interstitial H close to the interfaces between SiO2 and both polar basal faces of 4H-SiC (model 3), 1.7 Å into the 4H-SiC from interface 1, the Si face, (0001), of 4H-SiC against SiO2, bonded to 1 C at charge +1, bonded to 3 Si at charge -1, Fermi level at the VBM of 4H-SiC, against H2 molecules by HISS (remark: one site in one model; not checked against measurements) → E_form(q = +1) -0.21 eV, E_form(q = 0) 2.63 eV, E_form(q = -1) 4.45 eV
pristine rhodium (111) substrate, N atom (bonded to O and Co) of intact adsorbed Co(CO)3(NO), 1.01 nm⁻² coverage by r²SCAN ΔSCF on r²SCAN+rVV10 geometries (remark: its lab check passed, but had no case like this; at best metastable, as a reacted form is lower) → N 1s BE (vs. E_F, one-point calibration to experiment) 400.39 eV